DFT results

1. substitutional Zr on an Al site near the amorphous ZrO2/amorphous Al2O3 interface, 1.0 Å from interface 1 in a-Al2O3, coordinated by 5 O: hybrid DFT (HSE06) (remark: one site in one model; this method missed its lab check) A_iso(91Zr) of the atom with the highest spin population, q = 0 49.1 MHz